First-principles data

Q: What does DFT-r2SCAN give for Pm2Y2O5Se in P-3m1 (remark: 4f levels left out)?
A: The computed E_gap is 2.6 eV.

Q: What does DFT-r2SCAN give for Li8Ti12B32Br in R-3m?
A: The computed E_gap is 0.0 eV.